formula	symmetry	case	functional	remark	result
GaAlSb2	P-4m2	Ru on Al's site, an ordered alloy, with the pure elements as reservoirs	DFT-HSE06	a hybrid suits this metal reservoir poorly; not checked against measurements	defect formation enthalpy with the Fermi energy at midgap 2.16 eV; preferred defect charge q with the electron chemical potential at mid-gap 0.00 e; defect formation energy ΔH_D,q (q = +1, E_F = E_V) 1.73 eV; defect formation energy ΔH_D,q (q = 0, E_F = E_V) 2.16 eV; defect formation energy ΔH_D,q (q = -1, E_F = E_V) 2.91 eV; defect formation energy ΔH_D,q (q = -2, E_F = E_V) 3.96 eV
bilayer of CdI2-type ZnBr2 on PtSe2 in parallel AbC AbC stacking (sites lettered from the bottom)	-	sites labeled bottom to top, uppercase for anions and lowercase for cations, strained to the same lattice parameter	rev-vdW-DF2 with spin-orbit coupling	not checked against measurements	computed E_g 1.2 eV